Formula	Symmetry	Case	Theory	Result
Co₀.₂₅Ga₁.₇₅O₃	C2/m	disordered solid solution	r2SCAN	mixing enthalpy 16.3 meV atom⁻¹; enthalpic interaction parameter 0.373 eV per shared site; net spin magnetization 0.00 μB per atom; ρ 5.87 g/cm³; relative volume of mixing ΔV_mix/V_Vegard 0.6 %
(100)-oriented γ-brass Au₅Zn₈ surface	-	a half layer of Au termination above 2 Zn	r2SCAN	scalar surface stress ½ Tr f (positive if tensile) 1.3 N/m